Task: estimate the SevenNet-0+D3(BJ) (machine-learned potential) result for WSSe (P-6m2) (biaxial ε_∥ = -2%, (0001) plane).
Answer: elastic strain energy 11.86 meV atom⁻¹ and mean in-plane stress σ_∥ (positive = tensile) -5.121 GPa

Task: estimate the PBEsol result for BeGeP2 (P3m1).
Answer: mean atomic volume 17 Å³/atom

Task: estimate the PBEsol result for hafnium zirconium oxide (Hf2ZrO6) (Immm) (remark: doubtful).
Answer: harmonic average of the effective mass of holes over crystal directions 0.704 mₑ

Q: What does PBEsol give for the Co-Ag compound CoAg (P-6m2) (ε_biax = -3% in the (11-20) plane, all other strains zero)?
A: The net magnetic moment μ is 0.8 μB per atom.